Computed values

bare Co(0001), Cl atom (bonded to 3 Co of the surface; one of 3 alike) of reacted InCl3 (split into In (on Co) and 3 × Cl (on Co)), coverage 1.19 per nm² / r2SCAN ΔSCF on r2SCAN+rVV10 geometries (remark: its lab check passed, but had no case like this; other products may be lower) / binding energy of the Cl 2p3/2 photoemission line (zero at the Fermi level, calibrated using one measured line) 198.72 eV
hydroxylated wurtzite ZnO(0001) surface with 5.6 OH per nm² in bridge sites, Cl atom (bonded to Cl) of intact adsorbed Cl2, coverage = 0.92/nm2 / HSE06 ΔSCF on r2SCAN+rVV10 geometries (remark: its lab check passed, but had no case like this; the slab has an unscreened polarization field; partly dissociated, with a bond stretched by over 18%; the slab's own field lowers the top's lines by roughly 0.2 eV against the substrate's; at best metastable, as a reacted form is lower; a bond of the surface opens; less sure, as electrons probably drifted into a level that the hole pulls down) / Cl 2p3/2 binding energy (referenced to the vacuum level of the adsorbate-free surface, calibrated to one measured line) 201.89 eV
OH-terminated m-ZrO2(-111) (4.5 bridging OH nm⁻²), Cl atom (in C10H10ClHf; bonded to Hf; accepting an H bond from O) of reacted HfCp2Cl2 (split into C10H10ClHf (on O) and Cl (on Zr)), coverage = 0.75/nm2 / r2SCAN ΔSCF on r2SCAN+rVV10 geometries (remark: its lab check passed, but had no case like this; other products may be lower) / Cl 2p3/2 binding energy (referenced to the vacuum level of the adsorbate-free surface, calibrated to one measured line) 203.72 eV
hydroxylated monoclinic HfO2(-111), with 2.3 terminal OH and 2.3 bridging OH per nm², Cl atom (in CH3Cl2Si; bonded to Si; accepting an H bond from O) of reacted SiMeCl3 (split into CH3Cl2Si (on Hf and O) and Cl (on Hf)), coverage 0.76 per nm² / PBEsol ΔSCF on r2SCAN+rVV10 geometries (remark: its lab check passed, but had no case like this; other products may be lower) / Cl 2p3/2 binding energy (referenced to the vacuum level of the adsorbate-free surface, calibrated to one measured line) 205.15 eV
bare W(110), Cl atom (in Cl4W; bonded to W, and to 2 W of the surface) of reacted WCl6 (split into Cl4W (on W) and 2 × Cl (on W)), coverage 0.88 per nm² / r2SCAN ΔSCF on r2SCAN+rVV10 geometries (remark: its lab check passed, but had no case like this; other products may be lower) / binding energy of the Cl 2p3/2 photoemission line (zero at the Fermi level, calibrated using one measured line) 199.43 eV
clean Si-Co-Si trilayer-terminated CoSi2(111), Cl atom (bonded to Mo, and to Si of the surface; one of 2 alike) of intact adsorbed MoOCl4, coverage = 0.91/nm2 / r2SCAN ΔSCF on r2SCAN+rVV10 geometries (remark: its lab check passed, but had no case like this; partly dissociated, with a bond stretched by over 18%; at best metastable, as a reacted form is lower) / binding energy of the Cl 2p3/2 photoemission line (zero at the Fermi level, calibrated using one measured line) 198.72 eV
hydroxylated hexagonal La2O3(0001), with 10.0 OH per nm², Cl atom (in AlCl; bonded to Al) of the adsorbed product of the step O-H* + O-AlMeCl* → (O)2AlCl* + CH4 (earlier: AlMe2Cl monomer binds at O-H and loses Me as CH4), coverage 0.83 per nm² / HSE06 ΔSCF on r2SCAN+rVV10 geometries (remark: its lab check passed, but had no case like this; one of several forms of this termination; the surface is metastable, as it has a lower form; the product may have lower forms; a little less sure, as it converged slowly) / Cl 2p3/2 binding energy (referenced to the vacuum level of the adsorbate-free surface, calibrated to one measured line) 202.56 eV
hydroxylated bixbyite Y2O3(111), with 3.1 bridging OH per nm², Cl atom (in Cl3Hf; bonded to Hf; accepting an H bond from O) of reacted HfCl4 (split into Cl3Hf (on O and Y) and Cl (on Y)), coverage 0.52 per nm² / HSE06 ΔSCF on r2SCAN+rVV10 geometries (remark: its lab check passed, but had no case like this; other products may be lower) / Cl 2p3/2 binding energy (referenced to the vacuum level of the adsorbate-free surface, calibrated to one measured line) 202.20 eV
α-cristobalite SiO2(101) with 4.9 single silanols per nm², Cl atom (in Cl2Zr; bonded to Zr; one of 2 alike) of the adsorbed product of the step O-H* + O-ZrCl3* → (O)2ZrCl2* + HCl (earlier: ZrCl4 binds at O-H and loses Cl as HCl), coverage 0.61 per nm² / HSE06 ΔSCF on r2SCAN+rVV10 geometries (remark: its lab check passed, but had no case like this; the product may have lower forms) / Cl 2p3/2 binding energy (referenced to the vacuum level of the adsorbate-free surface, calibrated to one measured line) 205.02 eV
clean Rh(111), Cl atom (in Cl4W; bonded to W) of the adsorbed product of the step WCl5 → WCl4* + Cl*, coverage = 1.01/nm2 / RPBE ΔSCF on r2SCAN+rVV10 geometries (remark: its lab check passed, but had no case like this; the product may have lower forms) / binding energy of the Cl 2p3/2 photoemission line (zero at the Fermi level, calibrated using one measured line) 198.28 eV
Cl:Si0.5Ge0.5(100)-(2×1) with both atoms of every dimer singly Cl-terminated, surface Cl atom (bonded to Mo of the adsorbate; 0.8 Å below the adsorbate-free surface's top heavy atom) beside reacted MoO2Cl2 (turned into Cl3MoO2 (with Cl from the slab, on Si)), coverage = 0.82/nm2 / r2SCAN ΔSCF on r2SCAN+rVV10 geometries (remark: its lab check passed, but had no case like this; one random arrangement of the alloy; other products may be lower; less sure, as electrons probably drifted into a level that the hole pulls down) / Cl 2p3/2 binding energy (referenced to the vacuum level of the adsorbate-free surface, calibrated to one measured line) 204.05 eV
clean Si(111)-(2×2) adatom–rest-atom surface, Cl atom (in ClMoO2; bonded to Mo) of reacted MoO2Cl2 (split into ClMoO2 (on Si) and Cl (on Si)), coverage = 0.65/nm2 / PBEsol ΔSCF on r2SCAN+rVV10 geometries (remark: its lab check passed, but had no case like this; the real surface's full reconstruction is left out; other products may be lower) / Cl 2p3/2 binding energy (referenced to the vacuum level of the adsorbate-free surface, calibrated to one measured line) 203.51 eV
clean a-Al2O3 slab, Cl atom (in Cl3Zr; bonded to Zr, and to Al of the surface) of reacted ZrCl4 (split into Cl3Zr (on Al and O) and Cl (on Al)), coverage = 0.90/nm2 / PBEsol ΔSCF on r2SCAN+rVV10 geometries (remark: its lab check passed, but had no case like this; one small patch, and a learned potential made the glass; other products may be lower) / Cl 2p3/2 binding energy (referenced to the vacuum level of the adsorbate-free surface, calibrated to one measured line) 206.00 eV
bare (010) β-Ga2O3, Cl atom (in Cl4Si2; bonded to Si; one of 4 alike) of reacted Si2Cl6 (split into Cl4Si2 (on O) and 2 × Cl (on Ga)), coverage = 0.73/nm2 / HSE06 ΔSCF on r2SCAN+rVV10 geometries (remark: its lab check passed, but had no case like this; the surface is metastable, as it has a lower form; other products may be lower) / Cl 2p3/2 binding energy (referenced to the vacuum level of the adsorbate-free surface, calibrated to one measured line) 204.98 eV
clean Pd(111), Cl atom (in Cl3Si; bonded to Si; one of 2 alike) of reacted Si2Cl6 (split into Cl3Si (on Pd), 2 × Cl (on Pd) and ClSi (on Pd)), coverage = 0.95/nm2 / PBEsol ΔSCF on r2SCAN+rVV10 geometries (remark: its lab check passed, but had no case like this; other products may be lower) / binding energy of the Cl 2p3/2 photoemission line (zero at the Fermi level, calibrated using one measured line) 198.29 eV
bare, unpassivated (110) In0.5Ga0.5As, Cl atom (bonded to Mo, and to In of the surface) of intact adsorbed MoO2Cl2, coverage = 0.69/nm2 / PBEsol ΔSCF on r2SCAN+rVV10 geometries (remark: its lab check passed, but had no case like this; the alloy is an ordered stand-in) / Cl 2p3/2 binding energy (referenced to the vacuum level of the adsorbate-free surface, calibrated to one measured line) 203.63 eV
bare GaAs(110), Cl atom (bonded to Zr, and to Ga of the surface; one of 2 alike) of intact adsorbed ZrCl4, coverage 0.74 per nm² / r2SCAN ΔSCF on r2SCAN+rVV10 geometries (remark: its lab check passed, but had no case like this) / Cl 2p3/2 binding energy (referenced to the vacuum level of the adsorbate-free surface, calibrated to one measured line) 203.84 eV
bare (11-20) face of 4H-SiC, Cl atom (bonded to Si of the surface) of reacted SiCl4 (split into Cl3Si (on C and Si) and Cl (on Si)), coverage = 0.93/nm2 / HSE06 ΔSCF on r2SCAN+rVV10 geometries (remark: its lab check passed, but had no case like this; other products may be lower) / Cl 2p3/2 binding energy (referenced to the vacuum level of the adsorbate-free surface, calibrated to one measured line) 204.17 eV
clean Cu(100), Cl atom (bonded to 4 Cu of the surface) of reacted HCl (split into Cl (on Cu) and H (on Cu)), coverage = 0.99/nm2 / PBEsol ΔSCF on r2SCAN+rVV10 geometries (remark: other products may be lower) / binding energy of the Cl 2p3/2 photoemission line (zero at the Fermi level, calibrated using one measured line) 198.74 eV
SiO2 layer on the (110) surface of silicon, added Cl atom (bonded to 1 Si at 2.03 Å; 2.4 Å into the amorphous SiO2 from the interface) at a Si dangling bond (backed by two O and one Si) with added Cl (charge 0; 1.8 Å into the amorphous SiO2 from the interface) in a stack / r2SCAN ΔSCF on HSE06 geometries (remark: atoms' shifts narrowly missed their lab check; one small model of the interface) / Cl 2p3/2 peak position in binding energy (zero at the Si VBM, one-point experimental calibration) 199.03 eV
bare β-Si3N4(10-10), Cl atom (bonded to Si) of intact adsorbed SiH2Cl2, coverage 0.76 per nm² / r2SCAN ΔSCF on r2SCAN+rVV10 geometries (remark: its lab check passed, but had no case like this; at best metastable, as a reacted form is lower) / Cl 2p3/2 binding energy (referenced to the vacuum level of the adsorbate-free surface, calibrated to one measured line) 206.30 eV
bare, unpassivated (110) NiAl, Cl atom (bonded to W, and to Al of the surface; Cl-W 2.73 Å, Cl-surface Al 2.26 Å; one of 2 alike) of intact adsorbed WCl6, coverage = 1.08/nm2 / RPBE ΔSCF on r2SCAN+rVV10 geometries (remark: its lab check passed, but had no case like this; partly dissociated, with a bond stretched by over 18%; may be in another magnetic state; at best metastable, as a reacted form is lower) / binding energy of the Cl 2p3/2 photoemission line (zero at the Fermi level, calibrated using one measured line) 198.29 eV
hydroxylated MgO(111) (13.1 bridging OH/nm²), Cl atom (bonded to Si; accepting 2 H bonds from O; Cl-Si 2.25 Å) of intact adsorbed SiH2Cl2, coverage = 1.09/nm2 / HSE06 ΔSCF on r2SCAN+rVV10 geometries (remark: its lab check passed, but had no case like this; at best metastable, as a reacted form is lower; a bond of the surface opens) / Cl 2p3/2 binding energy (referenced to the vacuum level of the adsorbate-free surface, calibrated to one measured line) 201.49 eV
bare Al(111), Cl atom (bonded to Ta; Cl-Ta 2.37 Å) of intact adsorbed TaCl5, coverage 0.91 per nm² / PBEsol ΔSCF on r2SCAN+rVV10 geometries (remark: its lab check passed, but had no case like this; a charge-transfer final state, so the main line may lie higher) / binding energy of the Cl 2p3/2 photoemission line (zero at the Fermi level, calibrated using one measured line) 197.56 eV